Simulation summary

| compound | symmetry | functional | EFG V_zz (Ba) [×10²¹ V/m²] | electric field gradient asymmetry η at the barium nucleus | Ba quadrupolar coupling magnitude [MHz] | highest nuclear quadrupole resonance frequency of barium [MHz] | EFG V_zz (Pt) [×10²¹ V/m²] | electric field gradient asymmetry η at the platinum nucleus |
|---|---|---|---|---|---|---|---|---|
| CuPtBa₆ | R3̄ | r2SCAN | -7.23 | 0.34 | 41.3 | 21.0 | 1.25 | 0.00 |